Computed values

Formula & Space group & System & Theory & Remark & Result \\
\hline
TaRe$_{7}$Te$_{8}$Se$_{8}$Cl$_{32}$ & #1 & - & HSE06+D3 & - & computed E$_{g}$ 1.40 eV \\
Sc$_{3}$SbTe & #62 & - & PBEsol & - & E$_{form}$ -0.95 eV/atom \\
AlGeTe & #164 & - & HSE06 & - & computed E$_{g}$ 1.28 eV \\
Sc$_{6}$Pd$_{16}$Si$_{7}$ & #225 & - & r2SCAN & - & mass per unit volume 8.00 g/cm3; formation energy with respect to competing phases 17 meV/atom; cohesive energy (E$_{coh}$) 5.12 eV/atom; DOS at E$_{F}$ 0.55 per eV per atom \\
UNi2P2 & I4/mmm & - & r2SCAN & - & atomic volume 14.3 Å³ per atom \\
Sc$_{2}$Co$_{3}$Si$_{4}$ & #64 & - & r2SCAN & - & lowest energy change on exchanging the positions of two dissimilar atoms 1.69 eV \\
Ru2SnP2 & I4/mmm & - & r2SCAN+rVV10 & - & bulk modulus 167 GPa \\
RaPdSi & #198 & (201) slab & PBEsol & - & E$_{vac}$ − E$_{F}$ 3.13 eV \\
Mg$_{3}$Ga$_{2}$Te$_{4}$O$_{18}$ & #150 & - & r2SCAN & - & mass per unit volume 5.71 g/cm3; formation energy with respect to competing phases 40 meV/atom; cohesive energy (E$_{coh}$) 4.33 eV/atom \\
CuAlI$_{4}$ & #82 & temperature: 500, phases: crystal & r2SCAN & - & crystal volume V at T = 500 K from ab initio MD 40.64 Å³ per atom \\
Bi13O20 & P23 & - & HSE06 & - & net magnetization 0.00 Bohr magnetons per atom \\
Sc2WOs3 & P-3m1 & (0001) surface & r2SCAN & - & γ$_{surf}$ 2.52 J m⁻² \\
BaAl$_{4}$ & #139 & - & PBEsol & - & bulk modulus 55 GPa \\
YIr3B & Cm & (110) surface & r2SCAN & on the YIr2 side of (110), with the saddle 0.18 eV below the gas & E$_{a}$(N$_{2}$(g) dissociative adsorption, r2SCAN) 0.00 eV \\
CrRh2Te4 & C2/m & - & r2SCAN & - & mass per unit volume 7.80 g/cm3; formation energy with respect to competing phases 12 meV/atom; cohesive energy (E$_{coh}$) 3.78 eV/atom; DOS at E$_{F}$ 0.33 per eV per atom \\
LaYGe$_{2}$O$_{7}$ & #74 & - & r2SCAN & - & E$_{form}$ -2.76 eV/atom \\